Calculated properties

formula  space group  method  E<sub>f</sub> [eV atom⁻¹]
BaRhInSn  R3m  AM05  -0.45